DFT results

Ni-Cu compound Ni₄Cu₅ (I4/mmm) / DFT (PBEsol) (remark: the magnetic order is undecided) / largest local moment 0.14 Bohr magnetons / μ_0M_s 0.06 T / magnitude of the spin polarization at the Fermi level 36 % / lowest energy among non-FM spin configurations, referenced to FM 0.0 meV per magnetic atom
Ti-Au-Al compound TiAuAl (P6₃/mmc) / DFT (r2SCAN) / largest local moment 0.81 Bohr magnetons / μ_0M_s 0.00 T / magnitude of the spin polarization at the Fermi level 0.00 % / lowest energy among non-FM spin configurations, referenced to FM -13 meV per magnetic atom
thorium sesquisulfide (Pnma) / r2SCAN+rVV10 (remark: the magnetic order is undecided) / largest local moment 0.06 Bohr magnetons / μ_0M_s 0.03 T / magnitude of the spin polarization at the Fermi level 22 % / lowest energy among non-FM spin configurations, referenced to FM 2 meV per magnetic atom
Tc-Pt compound TcPt₂ (Immm) / DFT (r2SCAN) (remark: the magnetic order is undecided) / largest local moment 0.43 Bohr magnetons / μ_0M_s 0.00 T / magnitude of the spin polarization at the Fermi level 0.00 % / lowest energy among non-FM spin configurations, referenced to FM -3 meV per magnetic atom